Simulation summary

HSE predicts that AgAlS2 (C2/c) (remark: doubtful: it relaxed to a cell whose proportions differ from the given one's by over 8%) has a softest optical mode frequency at q = 0 (negative if unstable) of -25.33 cm⁻¹. r²SCAN predicts that BaV2As2O11 (#166) has a computed lowest direct band-gap energy E_dir of 0.745 eV. GGA-PBEsol predicts that Ba3S2Te (#164) (remark: without LO-TO splitting) has a highest-frequency Γ mode without LO–TO splitting of 219 cm⁻¹. GGA-PBEsol gives SnZn4Se5 (#119) an enthalpy of formation of -0.52 eV/atom. HSE gives InAl4Sb4As (#8) a computed electronic band gap of 1.41 eV. LDA gives La3CoSn (#221) (+0.8% equibiaxial strain in (111)) an average volume per atom of 28.4 Å3/atom. r2SCAN+rVV10 predicts that CaPt3B (#99) has an electronic density of states near the Fermi level (within about 0.2 eV) of 0.321 states/eV per atom. RPA@PBEsol gives MnFe2Si (Fm-3m) (remark: doubtful: it includes the strain energy of another functional's geometry) an enthalpy of formation of -0.24 eV/atom. HSE predicts that MoCo (#51) has an electronic density of states near the Fermi level (within about 0.2 eV) of 0.636 states/eV per atom and a mean Fermi velocity ⟨vF⟩ of 5.369 10⁵ m/s. r2SCAN+D3(BJ) predicts that LiAlSe2 (P-3m1) has an enthalpy of formation of -1.20 eV/atom. r²SCAN predicts that Heusler YPd2Sn (at p = 7.5 GPa) (remark: without LO-TO splitting) has a highest-frequency Γ mode without LO–TO splitting of 189 cm⁻¹. SOGGA gives WC-type niobium mononitride (shear strain of +3.6% between the [11-20] and [0001] directions) a softest optical mode frequency at q = 0 (negative if unstable) of 496.7 cm⁻¹. LDA gives HgF (mercury(I) fluoride) (#139) a softest optical mode frequency at q = 0 (negative if unstable) of 46.55 cm⁻¹. EAM (force field) predicts that MoCu2Au2 (#164) has a softest optical mode frequency at q = 0 (negative if unstable) of 38.86 cm⁻¹. LDA predicts that Ge7C (Amm2) has an electronic density of states near the Fermi level (within about 0.2 eV) of 0.124 states/eV per atom. r²SCAN predicts that Mg2CuGaS4 (#121) has a B0 of 71 GPa. HSE predicts that Ca2ZnGa3Al4 (#115) has a computed electronic band gap of 0.00 eV. r²SCAN predicts that B2 iron monosilicide (+2% (111) biaxial strain, out-of-plane dimension fixed) has a softest optical mode frequency at q = 0 (negative if unstable) of 288.2 cm⁻¹. HISS+SOC gives Nb2Pt (#140) (+0.8% equibiaxial strain in (001)) a computed electronic band gap of 0.00 eV. In experiments on unstrained Nb2Pt (P42/mnm), the band gap is 0 eV (a metal, no gap). HSE predicts that NbNiSi (#139) has a computed electronic band gap of 0.00 eV. r²SCAN predicts that Zn2PbSnS4 (P2/m) has an average volume per atom of 20.6 Å3/atom. r²SCAN gives TaRh2 (#65) (+1.6% (001) biaxial strain, out-of-plane dimension fixed) a softest optical mode frequency at q = 0 (negative if unstable) of 76.97 cm⁻¹. LDA predicts that BaMg2Sb2 (I4/mmm) has a computed electronic band gap of 0.36 eV. SCAN+rVV10 gives FrFeF6 (#148) an enthalpy of formation of -2.40 eV/atom.